Computed values

Ga₃Sc₁₀Sb₃ (P6̄2m), neutral native antimony interstitial, 32-atom supercell by HSE06 -> density of states within about 0.4 eV of the Fermi level 0.566 states/eV per atom
BiIn (P4/nmm) by r2SCAN -> density of states within about 0.4 eV of the Fermi level 0.288 states/eV per atom
Cs₂SeF₂Cl₄ (I4/mmm), neutral selenium vacancy defect, 36-atom host supercell, chemical potentials taken from the elemental phases by r2SCAN+D4 -> defect formation energy 7.53 eV
Sc₂K₂As₂O (I4/mmm), neutral native arsenic interstitial, 35-atom supercell by HSE06 -> calculated widest gap near the Fermi level 0.276 eV, calculated gap between filled and empty levels 0.000 eV